DFT results

When a free-standing wire, 1.15 nm across and running along [100], of RhSi (space group P2₁3) (38 atoms per repeat, as Rh19Si19) is calculated with r²SCAN, the fractional coordination loss 1 − ⟨Z⟩/Z_bulk of the ideal cut (neighbors within 2.98 Å) is 22 % and the fraction of undercoordinated atoms in the ideal bulk-cut structure is 63 %.
When a free-standing wire, 0.65 nm across and running along [001], of CuAl₂ (space group I4/mcm) (11 atoms per repeat, as Al7Cu4) is calculated with r²SCAN, the fractional coordination loss 1 − ⟨Z⟩/Z_bulk of the ideal cut (neighbors within 3.06 Å) is 37 % and the fraction of undercoordinated atoms in the ideal bulk-cut structure is 100 %.
When a free-standing wire, 1.27 nm across and running along [111], of Cu (space group Fm-3m) (69 atoms per repeat) is calculated with r²SCAN, the fractional coordination loss 1 − ⟨Z⟩/Z_bulk of the ideal cut (neighbors within 3.03 Å) is 20 % and the fraction of undercoordinated atoms in the ideal bulk-cut structure is 61 %.
We ran r²SCAN on a free-standing wire, 0.57 nm across and running along [001], of NiSi (space group Pnma) (12 atoms per repeat, as Ni6Si6) and found that its fractional coordination loss 1 − ⟨Z⟩/Z_bulk of the ideal cut (neighbors within 2.72 Å) is 41 % and its fraction of undercoordinated atoms in the ideal bulk-cut structure is 100 %.
We ran r²SCAN on a free-standing wire, 0.98 nm across and running along [111], of Ag (space group Fm-3m) (31 atoms per repeat) and found that its fractional coordination loss 1 − ⟨Z⟩/Z_bulk of the ideal cut (neighbors within 3.48 Å) is 29 % and its fraction of undercoordinated atoms in the ideal bulk-cut structure is 77 %.
When a free-standing wire, 0.56 nm across and running along [0001], of Pd₂Si (space group P-62m) (6 atoms per repeat, as Pd4Si2) is calculated with r²SCAN, the fractional coordination loss 1 − ⟨Z⟩/Z_bulk of the ideal cut (neighbors within 3.06 Å) is 47 % and the fraction of undercoordinated atoms in the ideal bulk-cut structure is 100 %.
We ran r²SCAN on a free-standing 1.2 nm diameter [100] nanowire of PtAl (space group P213) (38 atoms per repeat, as Al19Pt19) and found that its fractional coordination loss 1 − ⟨Z⟩/Z_bulk of the ideal cut (neighbors within 3.12 Å) is 22 % and its fraction of undercoordinated atoms in the ideal bulk-cut structure is 63 %.
We ran r²SCAN on a free-standing wire, 1 nm across and running along [110], of Al (space group Fm-3m) (14 atoms per repeat) and found that its fractional coordination loss 1 − ⟨Z⟩/Z_bulk of the ideal cut (neighbors within 3.38 Å) is 25 % and its fraction of undercoordinated atoms in the ideal bulk-cut structure is 71 %.
When a free-standing 0.82 nm diameter [110] nanowire of Ir (space group Fm-3m) (10 atoms per repeat) is calculated with r²SCAN, the fractional coordination loss 1 − ⟨Z⟩/Z_bulk of the ideal cut (neighbors within 3.27 Å) is 30 % and the fraction of undercoordinated atoms in the ideal bulk-cut structure is 80 %.
We ran r²SCAN on a free-standing 0.75 nm diameter [111] nanowire of Nb (space group Im-3m) (7 atoms per repeat) and found that its fractional coordination loss 1 − ⟨Z⟩/Z_bulk of the ideal cut (neighbors within 3.45 Å) is 37 % and its fraction of undercoordinated atoms in the ideal bulk-cut structure is 86 %.
When a free-standing wire, 0.46 nm across and running along [100], of MoSi₂ (space group I4/mmm) (4 atoms per repeat, as Mo2Si2) is calculated with r²SCAN, the fractional coordination loss 1 − ⟨Z⟩/Z_bulk of the ideal cut (neighbors within 3.13 Å) is 55 % and the fraction of undercoordinated atoms in the ideal bulk-cut structure is 100 %.
We ran r²SCAN on a free-standing wire, 0.57 nm across and running along [110], of TiN (space group Fm-3m) (8 atoms per repeat, as Ti4N4) and found that its fractional coordination loss 1 − ⟨Z⟩/Z_bulk of the ideal cut (neighbors within 2.54 Å) is 33 % and its fraction of undercoordinated atoms in the ideal bulk-cut structure is 100 %.